Simulation summary

With SCAN, we obtain for cubic RhRuMnHf (F-43m, cubic) a density of states within about 0.2 eV of the Fermi level of 0.711 states/eV per atom, a mean Fermi velocity of 3.160 10⁵ m/s, a spin polarisation near the Fermi level of 68.70 % and a largest spin moment on one atom of 3.961 μB.

Calculations on orthorhombic platinum silicide (Pnma, orthorhombic) with rVV10 yield a density of states within about 0.2 eV of the Fermi level of 0.243 states/eV per atom.

Calculations on FeIr7 (Fm-3m) with GGA-PBEsol (remark: not the ground state) yield a density of states within about 0.2 eV of the Fermi level of 1.047 states/eV per atom, a spin polarisation near the Fermi level of 29.62 %, a shear modulus (Hill average) of 220.2 GPa, a Young's modulus (Hill average) of 543.8 GPa, an elastic constant C11 of 563.0 GPa and an elastic constant C12 of 230.9 GPa.

Calculations on rhombohedral GaIn₄N₂Sb₃ (R3m, rhombohedral) with optB88-vdW yield a density of states within about 0.2 eV of the Fermi level of 0.202 states/eV per atom.

With HISS, we obtain for cubic GaTi₆Sb (Pm-3, cubic) a density of states within about 0.2 eV of the Fermi level of 1.157 states/eV per atom.

With r²SCAN, we obtain for cubic trichromium silicide (Cr₃Si) (Fm-3m, cubic) ([001] axis strained uniaxially by +0.8%) (remark: doubtful) a density of states within about 0.2 eV of the Fermi level of 0.649 states/eV per atom, a mean Fermi velocity of 2.515 10⁵ m/s, a spin polarisation near the Fermi level of -99.98 %, a largest spin moment on one atom of 2.115 μB, an energy relative to the unstrained cell of 0.479 meV/atom and a uniaxial stress, positive in tension of 1.318 GPa.

With r2SCAN+D3(BJ)-ATM+SOC, we obtain for trigonal Al₃CuAg₂ (P3m1, trigonal) a density of states within about 0.2 eV of the Fermi level of 0.254 states/eV per atom.

Calculations on rhombohedral HfAl₂N₂ (R-3m, rhombohedral) with LDA yield a density of states within about 0.2 eV of the Fermi level of 0.298 states/eV per atom.

With TPSS, we obtain for LaTiSi3 (P63/mmc) (remark: doubtful) a density of states within about 0.2 eV of the Fermi level of 0.274 states/eV per atom.

With SCAN, we obtain for trigonal Ge₃Si₂C (P3m1, trigonal) a density of states within about 0.2 eV of the Fermi level of 0.068 states/eV per atom.

Calculations on cubic RhRuZr₂ (Fm-3m, cubic) with HSE06 yield a density of states within about 0.2 eV of the Fermi level of 0.582 states/eV per atom and a mean Fermi velocity of 5.296 10⁵ m/s.

With LDA, we obtain for trigonal Ga₃AsSb₂ (P3m1, trigonal) a density of states within about 0.2 eV of the Fermi level of 0.036 states/eV per atom.